Calculated properties

PBEsol on rescaled r2SCAN geometries predicts that a free-standing 0.48 nm diameter [001] nanowire of W2N in I41/amd (12 atoms per repeat, as W8N4) (remark: not checked against measurements) has an energy per atom relative to the bulk crystal at 0 K of 1.846 eV atom⁻¹ and an excess energy normalized by the nominal surface area at 0 K of 2.99 J m-2. HSE06 gives the Ge_Si-Au_Si complex in Si (charge +1, spin 1, about Cs symmetry, nucleus: Si with 3 Si at 2.34 to 2.36 Å and 1 Au at 2.43 Å, 2.43 Å from the atom with the most spin) (remark: the ground state is unsure) a site spin magnetisation (Voronoi-cell integration) of 0.274 electrons, a s-orbital spin population in the atom's PAW sphere of 0.012 electrons, an integrated p spin density inside the atomic PAW sphere of 0.103 electrons and an atomic d spin population ρd (PAW sphere) of 0.004 electrons. HSE06 predicts that interstitial oxygen near the interface between amorphous HfO₂ and the underlying amorphous InGa₃Zn₂O₈ (depth 0.2 Å in a-InGa₃Zn₂O₈ from interface 1, q = 0: 1 Hf, 1 O and 1 Zn neighbours, q = -2: 1 Hf, 1 In and 1 Zn neighbours) (remark: one site in one model; this method missed its lab check) has an isotropic O-17 hyperfine coupling constant of the atom with the largest spin density, charge state -1 of -53.0 MHz. HSE06 on r2SCAN geometries predicts that an O atom (bonded to 2 In and 1 Ga; 3.18 Å from the defect) at interstitial H (charge -1; as a hydroxyl; nearest metals Ga at 2.4 Å, Ga at 2.7 Å, In at 2.7 Å, Ga at 2.8 Å and In at 3.2 Å) in non-crystalline In-Ga oxide of metal composition In:Ga = 1:5 (remark: such values missed their lab check; a learned potential made the glass; it may ionize in a larger cell; metals trap two of the electrons, and in HSE06 such forms are almost never as stable as charge +1) has a ¹⁷O quadrupolar coupling constant C_Q of 4.81 MHz. r2SCAN predicts that a Na_Ga center in Al₃GaP₄ in P4̄3m, cubic (ordered phase of the alloy) has a Bader charge on Na for defect charge state q = +1 of 0.79 e, a Bader charge on Na for defect charge state q = 0 of 0.79 e and a Bader charge on Na for defect charge state q = -2 of 0.79 e. ωB97M-V/SMD//B3LYP-D4 with no outer waters and a literature proton hydration energy gives [Ta(C₂H₃O₂)₂(OH)₃](aq) + H₂O ⇌ [TaO(C₂H₃O₂)₂(OH)₂(H₂O)]⁻(aq) + H⁺(aq) (ligand, in any protonation state: acetate) (remark: this method missed its lab check; the method's mean absolute error on like measurements is 4.1 log units) a pK_a at 25 °C of 3.6 and a standard Gibbs free energy of reaction at 25 °C of 20.4 kJ mol⁻¹. HSE06 gives the Mo_In-Al_In complex in bixbyite In₂O₃ in Ia3̄, cubic (charge +1, spin 1, on the In site with 6 O at a mean 2.18 Å and the In site with 6 O at a mean 2.19 Å, about C1 symmetry, nucleus: In with 6 O at 2.13 to 2.28 Å, 3.31 Å from the atom with the most spin) a ¹¹⁵In nuclear quadrupole coupling constant of -132 MHz, an asymmetry parameter η of 0.84, a site spin magnetisation (Voronoi-cell integration) of 0.007 electrons, a s-orbital spin population in the atom's PAW sphere of 0.006 electrons and an integrated p spin density inside the atomic PAW sphere of 0.001 electrons. r2SCAN predicts that an O atom (bonded to 3 Ga; 3.04 Å from the defect) at interstitial H (charge +1; as a hydroxyl; nearest metals Ga at 2.3 Å, Zn at 2.3 Å, Ga at 2.7 Å, Ga at 3.0 Å and Ga at 3.6 Å) in amorphous Ga-Zn oxide (Ga:Zn = 5:1) (remark: such values missed their lab check; a learned potential made the glass) has a ¹⁷O quadrupolar coupling constant C_Q of 5.65 MHz and an electric field gradient asymmetry parameter of 0.46. a mean-field microkinetic model on optB88-vdW//rev-vdW-DF2 (worse than guessing on published processes) predicts that the thermal ALD cycle PtF₆ / purge / CH₃CH₂OH / purge for Pt on Pt(111) (doses: 10 Pa for 2 s then 100 Pa for 10 s, with 5 s purges) (remark: this model missed its lab check; no growth of Pt, with solid C favoured; that may be false, as this functional puts deposition too far uphill) has a net Pt GPC at 200 °C of 0.00 atoms/nm² and a net Pt GPC at 300 °C of -0.012 atoms/nm². r2SCAN predicts that Cl hopping between interstitial positions in VN in P6̄m2, hexagonal (in its stable configuration Cl displaces N and occupies its site, at the highest-energy transition state for 3D diffusion, Cl coordinated by 3 N and 4 V) has a lower vibrational energy ħω of Cl perpendicular to the migration path (host atoms fixed) of 55 meV and an upper local-mode energy ħω_⊥ of chlorine transverse to the path (frozen host) of 77 meV. B3LYP-D4/C-PCM with no outer waters gives the [Al(C₈H₄O₄)(H₂O)₄]⁺ cation in water (octahedral, singlet, ligand bound by 2 carboxyl O; ligand, in any protonation state: phthalate) an Al–O(carboxyl) bond length of 1.825 Å, a shortest Al–O(water) distance of 1.937 Å and a largest Al–Ow bond distance of 1.951 Å. binary-encounter-Bethe (BEB) theory on G0W0 levels//ωB97X-D3(BJ) gives gaseous TiCpH (name: (cyclopentadienyl)hydridotitanium) (remark: not checked against measurements) a maximum total electron-impact ionization cross section of 16.6 Å² and an electron impact energy at maximum σ_ion of 71 eV. ωB97M-V/SMD//B3LYP-D4 gives the intermediate in the aqueous cleavage of the Si-O bond of Si(CH2CH2CF3)(CH3)2-OSiH3 (a cluster model of a silylated oxide or low-k film) by F⁻ (3 further explicit waters, etchant at 1 mol/L, associative path; at this point: adduct) a WBI(Si–O_leaving) of 0.48, an intrinsic atomic orbital partial charge on the central silicon atom of 1.55 e, an IAO atomic charge on the departing O atom of -1.02 e and a Wiberg bond order (WBO) of the new silicon–fluorine bond of 0.32. r2SCAN predicts that a monolayer of NbOI₂-type NbOFCl (Cl and F on alternate bridges, with the metals paired across Cl) (structure relaxed starting from a polar configuration) (remark: not checked against measurements; another form is lower than the polar one) has a VBM relative to the vacuum level above of -5.932 eV and a conduction band minimum relative to the top vacuum level of -5.001 eV. r2SCAN gives an O atom (bonded to 4 Zn; 3.15 Å from the defect) at interstitial H (charge +1; as a hydroxyl; nearest metals Zn at 2.6 Å, Zn at 2.6 Å, Zn at 2.7 Å, Zn at 3.1 Å and Ga at 3.4 Å) in non-crystalline Ga-Zn oxide of metal composition Ga:Zn = 1:5 (remark: not checked against measurements; a learned potential made the glass; includes a lasting rearrangement of the glass; without the cell's charged background, about 0.2 eV higher per unit of positive charge; with the core hole its sign may differ) an initial-state O 1s core-level shift (CLS) from the mean O binding energy in the defect-free film of -0.03 eV and an initial-state O 1s core-level binding energy shift relative to the same atom in the defect-free structure of 0.10 eV. optB88-vdW//rev-vdW-DF2 predicts that CH adsorbed on Si-terminated NbSi2(10-12) precovered with 3.9 Si per nm² (1.53 nm² cell) (remark: the same calculation in rev-vdW-DF2 missed its lab check on clean surfaces; the surface itself rearranges; an adsorbed state may be short-lived; the search may have missed a lower arrangement of the layer) has a formation energy w.r.t. CH₄(g) + H₂(g) of 0.85 eV and a ΔΔE_ads vs. clean surface (positive = weaker binding) of 0.14 eV. r2SCAN gives a Ge dangling bond (backed by two Si and one Ge) with added F near the interface of SiO2 on relaxed Si0.75Ge0.25(001) (0.9 Å into the Si0.75Ge0.25 from interface 1) (remark: one site in one model; shallow levels aren't counted; a lower structure may be missing) a stable charge state q for EF anywhere in the Si₀.₇₅Ge₀.₂₅ band gap of 0.00 e. r2SCAN predicts that W diffusing by the vacancy mechanism in MoC in P6̄m2, hexagonal (substituting for Mo, as a complex with a vacant Mo site) (remark: not checked against measurements; activation energies built on it missed their lab check) has a migration barrier within the (001) plane of 3.40 eV, an upper bound on the migration barrier for three-dimensional diffusion of 3.55 eV and an E_saddle,max (solute hops) − E_min (solute–vacancy pair) of 3.40 eV. r2SCAN gives the Zr_Al-B_Al complex in AlN (lowest formation energy configuration for each q) (remark: not checked against measurements) a lowest principal value of the defect elastic dipole, q = -1, Fermi energy at the valence-band maximum (expansion positive) of -3.8 eV, an intermediate principal value of the force dipole tensor (elastic dipole, positive for dilation of the crystal) in the -1 charge state, EF at the valence band top of 5.5 eV and a P1 in the -1 charge state for EF = Ev (elastic dipole principal values ordered P1 ≥ P2 ≥ P3, positive for dilatation of the crystal) of 19.6 eV. r2SCAN gives a Ni_B center in cubic BAs in F4̄3m, cubic (lowest formation energy configuration for each q) (remark: not checked against measurements) an Ω_rel for q = -1 with EF at the valence-band maximum of 10.2 Å3, a ΔV_rel (q = -1, EF = EC) of 11.3 Å3, a biaxial strain coefficient of the defect formation energy ((001) plane, tensile positive), lowest value over all orientations, charge state -1, Fermi energy at the valence-band edge of -177 meV/%, a max. slope of formation energy vs. (001) biaxial tensile strain across orientational variants of the defect, q = -1, EF = VBM of -118 meV/%, a minimum ∂E_form/∂ε over orientations, uniaxial tension along [110] with lateral relaxation, charge state -1, Fermi level at Ev of -134 meV/% and a formation energy change per unit tensile strain under [110] uniaxial stress, highest value over orientations, q = -1, EF at the valence band maximum of -40 meV/%. HISS predicts that substitutional Sn_Si near the interface of Si₄O₅N₂ with an Si(001) substrate (z = 1.2 Å into a-Si₄O₅N₂ (z = 0 at interface 2), bonding neighbors: 1 N, 3 O) (remark: one site in one model; shallow levels aren't counted; includes a wider rearrangement of the stack) has a Fermi-level-independent charge state within the band gap of Si of 0.00 e. r2SCAN molecular dynamics predicts that the recoil ejection of GeH from the surface of Ge(100)-(2×1) with one SH and one H on each dimer, all SH on the same side of the dimer row (7.901 eV of recoil energy imparted along the outward normal to the entire GeH moiety, attached via 3 Ge–Ge bonds with its Ge lying 2.34 Å beneath the topmost atom, 1.28 nm² simulation cell, 0 K, single run) has a maximum atomic displacement in the slab as the GeH clears the surface of 1.14 Å. r2SCAN+rVV10//rev-vdW-DF2 gives SiBrCl₃* → SiBrCl₂* + Cl* on the Si/Ti-terminated C54-TiSi₂(131) surface (lattice parameters a < b < c) (remark: the same calculation in rev-vdW-DF2 missed its lab check) an ETS − EIS, with the adsorbed reactant as initial state of 0.13 eV and a TS energy vs. gas-phase reactant of -0.79 eV. r2SCAN ΔSCF on r2SCAN+rVV10 geometries gives a surface Ti atom (bonded to 5 N, and to Si of the adsorbate; 0.1 Å below the adsorbate-free surface's top heavy atom) beside reacted SiMeCl3 (split into CH3Cl2Si (on Ti) and Cl (on Ti)) on bare, unpassivated (100) TiN (surface coverage 0.86 nm⁻²) (remark: its lab check passed, but had no case like this; its calibration, in a metal, may not carry over; other products may be lower) a Ti 2p3/2 core-level binding energy relative to EF (calibrated against one experimental peak) of 454.78 eV.